{"formula": "Sc2N", "sg": "I4_1/amd, no. 141", "xc": "DFT-r2SCAN", "phonon-limited basal-plane resistivity at 300 K [uOhm cm]": 111.1, "phonon contribution to the c-axis resistivity at 300 K [uOhm cm]": 77.24, "λ_e-ph": 0.562, "mean free path l_e of conduction electrons at 300 K [nm]": 2.449}
{"formula": "BaCd5", "sg": "P6/mmm", "case": "on the lattice of BaAg5", "xc": "DFT-PBEsol", "phonon-limited basal-plane resistivity at 300 K [uOhm cm]": 18.95, "phonon contribution to the c-axis resistivity at 300 K [uOhm cm]": 11.43, "λ_e-ph": 0.356, "mean free path l_e of conduction electrons at 300 K [nm]": 10.56}